DFT results

intermetallic MnFe3Co4 in Im-3m
functional: r2SCAN
average volume per atom: 11.5 Å³ per atom

YAG (Y3Al5O12) in Ia-3d, (100) surface
functional: r2SCAN
γ_surf: 1.78 J/m2

brownmillerite-type Sr2In2O5
functional: GW (G0W0 from r2SCAN)
computed energy gap: 2.83 eV

FeAl6Ge2 in P-62m
functional: r2SCAN
mass per unit volume: 4.24 g cm⁻³
formation energy ΔE_cp relative to the most competing phases: 81 meV per atom
E_coh: 3.80 eV/atom
N(E_F): 0.18 per eV per atom

terbium titanium germanide (TbTiGe) in I4/mmm, treated as non-magnetic
functional: r2SCAN
G: 47.1 GPa
Young's modulus (Y): 121 GPa

silver manganese fluoride (AgMnF6) in P-1
functional: r2SCAN+U
E_f: -2.08 eV/atom

intermetallic Hf6Fe5Cu in Immm
functional: r2SCAN
mass per unit volume: 12.48 g cm⁻³
formation energy ΔE_cp relative to the most competing phases: 78 meV per atom
E_coh: 5.57 eV/atom
N(E_F): 0.43 per eV per atom

La4IrO7 in C2/m
functional: r2SCAN
average volume per atom: 15.5 Å³ per atom

K2NiF4-type SrLaCoO4 in I4mm
functional: r2SCAN+U
mass per unit volume: 6.53 g cm⁻³

zircon-type HfSiO4
functional: DD-r2SCANH with spin-orbit coupling
computed energy gap: 8.62 eV
experiment: HfSiO4 (amorphous): band gap 6.0 eV

pyrochlore Sc2Si2O7 in Fd-3m
functional: HSE06
computed energy gap: 5.67 eV

In3Se2S2 in C2/m
functional: r2SCAN
average volume per atom: 25.1 Å³ per atom

α-Al2O3
functional: G0W0 from r2SCAN
min. E_g^dir (G0W0, r2SCAN start): 9.64 eV
difference between the direct and fundamental band gaps (G0W0 from r2SCAN): 0.00 eV
experiment: band gap 8.7 eV (hR10, ceramic, >99% purity)

tungsten silicide (W2Si) in Fddd
functional: PBEsol
average volume per atom: 14.3 Å³ per atom

FeRh4Ga5 in P4/mmm
functional: r2SCAN
bulk modulus K: 181 GPa

intermetallic VRuBe4 in F-43m
functional: r2SCAN
computed energy gap: 0.00 eV

ThOs2Ge2 in I4/mmm, (105) surface
functional: r2SCAN
work function Φ: 3.91 eV

(100) MgBeSi2As4 surface in I-4
functional: r2SCAN
γ_surf: 0.78 J/m2

intermetallic Fe5CoGa2 in R3m
functional: r2SCAN
net spin moment: 1.75 μB/atom

silver hafnium fluoride (Ag3Hf2F14) in P-1
functional: r2SCAN
net spin moment: 0.00 μB/atom

barium mercury sulfide (BaHgS2) in Pmc21
functional: derived from G0W0 from HSE06
G0W0 correction to the HSE06 band gap: 0.45 eV

barium zinc oxide (Ba3ZnO4) in R-3c, element: O
functional: r2SCAN, with a core hole
site-averaged oxygen 1s XPS binding energy calculated with a core hole: 527.92 eV
maximum O 1s BE difference between sites: 1.28 eV

intermetallic SrAuAl6 in P4/mmm
functional: r2SCAN
average volume per atom: 20.4 Å³ per atom

orthorhombic BeSiN2 in Pna21
functional: r2SCAN+rVV10
mass per unit volume: 3.25 g cm⁻³
formation energy ΔE_cp relative to the most competing phases: -150 meV per atom
E_coh: 6.03 eV/atom
experiment: density 3.24 g/cm³ (298 K, X-ray)

Tl2Sr(CO3)2 in R-3m
functional: AFQMC on cohesion (with the RPA's size correction)
atomisation energy per atom calculated with AFQMC: 5.19 eV/atom
fraction of the cohesive energy due to electron correlation: 38 %

iron gallium selenide (FeGa2Se4) in P-42m, double counting: following, bands: r2scan, kelvin: 600
functional: r2SCAN+DMFT at 600 K, paramagnetic
largest long-lived local moment along one axis in paramagnetic DMFT: 3.78 μB
highest DMFT-calculated instantaneous local moment along the quantization axis: 3.82 μB

YCuI in P-3m1
functional: the RPA on the volume (on r2SCAN's orbitals)
volume in the random-phase approximation: 27.47 Å³ per atom

TiV5 in P-1, (-111) surface
functional: PBEsol
work function Φ: 4.82 eV

TlGe3SbTe5 in R3m
functional: the RPA on the volume (on r2SCAN's orbitals)
volume in the random-phase approximation: 29.32 Å³ per atom

half-Heusler YPdSb
functional: r2SCAN
relative energy of the PbFCl-type structure: 113 meV per atom

(11-20) 6H hexagonal perovskite Ba3Cr2MoO9 surface
functional: r2SCAN
ionization potential: 4.67 eV

Li2ZnSiTe4 in I-42m
functional: r2SCAN+rVV10
mass per unit volume: 4.52 g cm⁻³
formation energy ΔE_cp relative to the most competing phases: 29 meV per atom
E_coh: 3.06 eV/atom